r²SCAN+rVV10 gives Ti2GaN(0001) (P63/mmc) with a Pd3S(111) (Cmcm) overlayer an interface separation energy of 4.70 J/m^2, a minimum interfacial distance of 2.47 Å and a CPD of -0.19 eV.
r²SCAN+rVV10 predicts that AlInN2(010) (Pmc21) [wurtzite (10-10)] with a BaAg5(11-21) (P6/mmm) overlayer has a minimum interfacial distance of 2.26 Å and an interfacial dipole of -1.28 eV.
r²SCAN with HSE06 band edges predicts that the Be/H-terminated diamond(110) metal-semiconductor junction (remark: this method failed its lab check) has an n-type SBH of 4.88 eV and a p-type SBH of 0.42 eV.
r²SCAN with HSE06 band edges gives the NbGe2/c-BN(001) metal-semiconductor junction (remark: this method failed its lab check) an n-type SBH of 2.76 eV and a p-type SBH of 3.02 eV.
r²SCAN with HSE06 band edges gives amorphous Al2O3 with a Cd3Mo overlayer (remark: a learned potential made the glass; doubtful) a p-type SBH of 4.506 eV.
r²SCAN+rVV10 gives ZnCr2O4(100) (Fd-3m) with a PtCoO2(01-12) (R-3m) overlayer a minimum interfacial distance of 1.86 Å and an interfacial dipole of -1.02 eV.
r²SCAN+rVV10 gives the Rh(001)/rock salt-type NaF(001) interface an interface spacing of 2.47 Å.
r2SCAN gives amorphous Zr0.8Ca0.2O1.8 on 4H-SiC (remark: a learned potential made the glass) a mass density of the insulator of 4.747 g/cm³ and a high-frequency dielectric constant of the insulator of 4.110.
r2SCAN gives an yttrium atom replacing titanium at the interface between Ti(0001) and the 4H-SiC(0001) substrate (impurity sheet density 3.05×10¹⁴ cm⁻²) (remark: the contact is strongly strained; an idealized interface; this method failed its lab check on Si and Ge) an energy of the substitutional solute in the first atomic layer on the Ti side, relative to the primary interface site of 0.01 eV, a substitutional impurity energy in the second atomic plane of titanium, referenced to the principal interface site of 0.00 eV and an energy on the substitutional site in the interior of Ti relative to the main interface site of -0.13 eV.
r²SCAN+rVV10 with HSE06 band edges gives F-43m ZnTe(111)B on R-3 NiTiO3(0001) an Ev(ZnTe) - Ev(NiTiO3) of 1.89 eV and an Ec(ZnTe) - Ec(NiTiO3) of -0.24 eV.
r2SCAN predicts that the CoSn2/F-terminated diamond(001) metal-semiconductor junction has an interfacial energy of -3.87 J/m^2.
r²SCAN+rVV10 gives Pm-3m LaB6(111) on P-6m2 InSe(0001) (remark: this method failed a lab check: work of separation) an interface separation energy of 0.37 J/m^2.
r²SCAN+rVV10 predicts that RuO2(100) (P42/mnm) with a CaZrO3(100) (Pnma) overlayer (remark: this method missed its lab check) has an out-of-plane optical permittivity ε∞,⊥ of the film of 4.32.
r2SCAN predicts that the CaMg2/AlN(0001) metal-semiconductor junction has an interfacial energy of 1.22 J/m^2.
r2SCAN predicts that the Ag/InGaP2(110) metal-semiconductor junction has an interfacial energy of 0.76 J/m^2.
r²SCAN+rVV10 with HSE06 band edges predicts that PbTiO3(100) (P4mm) with an Al2O3(100) (C2/m) overlayer has an Ev(Al2O3) - Ev(PbTiO3) of -1.23 eV and an Ec(Al2O3) - Ec(PbTiO3) of 2.55 eV.